When Sb_{Ge} in Ge3N8Si3 [#146] (1 in 6) is calculated with PBE+D3, the largest atomic spin magnetic moment is 0.482 μB. Experimentally, O2Si (phase not stated) has a mean surface energy of 0.287 J/m² (surface free energy in vacuo). We ran SevenNet-0 (machine-learned potential) on the (101) surface plane of stishovite (O2Si) [#136] (4.5 Å film) and found that its γ_surf is 0.61 J/m2.